Simulation summary

According to DFT (r2SCAN), YCd4O(BO3)3 [Cm] has a computed band gap of 2.65 eV.
According to hybrid DFT (HSE06), strontium gallate (SrGa2O4) [P2_1/c] has a computed least direct gap of 4.92 eV.